First-principles data

Within r²SCAN, Li1 S4 Tl1 Y2 (Cmcm) is found to have an effective hole mass parallel to a of 0.51 m_e, a hole effective mass along the b axis of 0.87 m_e and a hole effective mass along c of 2.0 m_e.
Within r²SCAN+U, Ag1 Co1 O6 Te1 (Cc) is found to have a valence-band hole effective mass at an angle of 14° to the reciprocal axis c* of 1.1 m_e, a hole eff. mass (14° from a) of 2.7 m_e and a hole effective mass along the b axis of 4.2 m_e.
Sr4BiO(PO4)3 (P21/m) was studied in r²SCAN, where its hole effective mass along the b axis equals 0.98 m_e, its valence-band hole effective mass at an angle of 14° to the reciprocal axis c* equals 3.0 m_e and its hole eff. mass (14° from a) equals 7.9 m_e.
Within r²SCAN, α′H-C2S (Pnma) is found to have an effective hole mass parallel to a of 2.1 m_e, a hole effective mass along the b axis of 2.3 m_e and a hole effective mass along c of 27 m_e.